Computed values

According to DFT-PBEsol, the (11-20) surface of SbBN2 in R3m (7.2 Å film) (remark: doubtful: the cells may differ in a second way, such as a distortion that only some of them made, so their differences needn't come from the stated change) has an average nearest-neighbor distance of 1.680 Å, a film thickness (nucleus to nucleus) of 7.412 Å and a shortest interatomic distance of 1.456 Å.